Q: What does r²SCAN+rVV10 give for the band of the scissor of SiH2 bonded to C and Ge (one mode per cell) at the reacting site after the step SiH3CH3(g) → SiH2CH3* + H* (at the two atoms of one dimer (bare Si and bare Ge)) on (2×1) reconstruction of clean Si(001) (supercell cross-section 2.4 nm²) (remark: the product may have lower forms)?
A: The harmonic normal-mode frequency is 936 1/cm and the harmonic band position after H → D exchange is 690 1/cm.

Task: estimate the PBEsol result for the C_{S}–H_{i} complex in tungstenite (tungsten disulfide) (space group P6_3/mmc) (2H polytype, at the measured lattice, charge -1, C3v symmetry, local vibrational mode: the 3rd highest of 4).
Answer: mode frequency (harmonic) 638 1/cm

Task: estimate the HSE06 at r²SCAN's lattice result for the B_{Si}–Mg_{Si} complex in low quartz (silica) (charge -1, C1 symmetry, local vibrational mode: the 3rd highest of 4, in a phonon gap) (remark: its lab check passed, but had no case like this).
Answer: mode frequency (harmonic) 936 1/cm

Q: What does r²SCAN+rVV10 give for the band of the bend of OH bonded to two Hf (the highest in wavenumber of 3 such; one mode per cell) at the reacting site after the step OH* + EtSH → SEt* + H2O on OH-covered monoclinic HfO2(-111) (2.3 terminal OH nm⁻², 2.3 bridging OH nm⁻²) (supercell cross-section 1.3 nm²) (remark: such values missed their lab check in r2SCAN+rVV10; the product may have lower forms)?
A: The harmonic normal-mode frequency is 1046 1/cm and the harmonic band position after H → D exchange is 760 1/cm.